Calculated properties

## orthorhombic Ba2SrCaS4 [Imma, orthorhombic]
PET-OMat-S+D3(BJ) (machine-learned potential) results
Hill shear modulus: 30.30 GPa
polycrystalline Young's modulus (Hill): 75.40 GPa
highest zone-center phonon frequency of the computed cell: 253.5 cm^-1
configurational energy (P2/m ordering taken as zero): 0.085 meV atom⁻¹
ν_VRH: 0.244
polycrystalline longitudinal elastic wave velocity vl: 4.810 km s⁻¹

## Ti4Si3O [Cmmm]
MACE-MPA-0 (machine-learned potential) results
Hill shear modulus: 29.09 GPa
polycrystalline Young's modulus (Hill): 80.93 GPa
ν_VRH: 0.391
polycrystalline longitudinal elastic wave velocity vl: 6.178 km s⁻¹
vt (polycrystal): 2.612 km s⁻¹
Debye temperature from elastic constants: 363.1 K

## monoclinic Pb2SnMgTe4 [C2/m, monoclinic]
SevenNet-l3i5 (machine-learned potential) results
Hill shear modulus: 20.51 GPa
polycrystalline Young's modulus (Hill): 52.17 GPa
ν_VRH: 0.272
polycrystalline longitudinal elastic wave velocity vl: 3.110 km s⁻¹
vt (polycrystal): 1.740 km s⁻¹
Debye temperature from elastic constants: 180.3 K

## orthorhombic HgGe2SnS4 [Cmmm, orthorhombic]
PET-MAD-S 1.6 (machine-learned potential) results
Hill shear modulus: 24.70 GPa
polycrystalline Young's modulus (Hill): 65.40 GPa
ν_VRH: 0.324
polycrystalline longitudinal elastic wave velocity vl: 4.056 km s⁻¹
vt (polycrystal): 2.071 km s⁻¹
Debye temperature from elastic constants: 248.9 K

## triclinic AgAu3O4 [P1, triclinic]
SevenNet-0 (machine-learned potential) results
Hill shear modulus: 11.79 GPa
polycrystalline Young's modulus (Hill): 32.24 GPa
highest zone-center phonon frequency of the computed cell: 549.1 cm^-1
configurational energy relative to the ordered P-1 structure containing 46% unlike pairs: 6.244 meV atom⁻¹
ν_VRH: 0.367
polycrystalline longitudinal elastic wave velocity vl: 2.430 km s⁻¹

## monoclinic Li2US3 [C2/m, monoclinic]
PBEsol results
Hill shear modulus: 26.26 GPa
polycrystalline Young's modulus (Hill): 65.82 GPa
maximum local spin moment: 1.738 Bohr magnetons
ν_VRH: 0.253
polycrystalline longitudinal elastic wave velocity vl: 3.936 km s⁻¹
vt (polycrystal): 2.263 km s⁻¹

## LiNaBi2S4 [P2/m]
PET-MAD-S 1.6 (machine-learned potential) results
Hill shear modulus: 26.33 GPa
polycrystalline Young's modulus (Hill): 65.94 GPa
ν_VRH: 0.252
polycrystalline longitudinal elastic wave velocity vl: 3.894 km s⁻¹
vt (polycrystal): 2.241 km s⁻¹
Debye temperature from elastic constants: 261.2 K

## monoclinic PbSn5Se6 [C2/m, monoclinic]
PBEsol results
Hill shear modulus: 31.91 GPa
polycrystalline Young's modulus (Hill): 80.32 GPa
ν_VRH: 0.259
polycrystalline longitudinal elastic wave velocity vl: 3.848 km s⁻¹
vt (polycrystal): 2.196 km s⁻¹
Debye temperature from elastic constants: 243.2 K

## tetragonal Ba2BiH [P4/nmm, tetragonal]
PET-OMat-S (machine-learned potential) results
Hill shear modulus: 18.25 GPa
polycrystalline Young's modulus (Hill): 44.81 GPa
c11: 53.79 GPa
c12: 14.77 GPa
c13: 11.35 GPa
c33: 64.71 GPa

## cubic FeNbF6 [Fm-3m, cubic]
PET-OMat-S (machine-learned potential) results
Hill shear modulus: 22.88 GPa
polycrystalline Young's modulus (Hill): 62.07 GPa
c11: 157.3 GPa
c12: 29.49 GPa
c44: 9.54 GPa
ν_VRH: 0.356

## tetragonal Mg4GaPb5 [P4/mmm, tetragonal]
SevenNet-0 (machine-learned potential) results
Hill shear modulus: 3.95 GPa
polycrystalline Young's modulus (Hill): 11.46 GPa
c11: 43.33 GPa
c12: 37.09 GPa
c13: 38.31 GPa
c33: 40.94 GPa

## AgNa4Cl5 [Immm]
PBEsol results
Hill shear modulus: 13.72 GPa
polycrystalline Young's modulus (Hill): 35.72 GPa
ν_VRH: 0.302
polycrystalline longitudinal elastic wave velocity vl: 4.080 km s⁻¹
vt (polycrystal): 2.173 km s⁻¹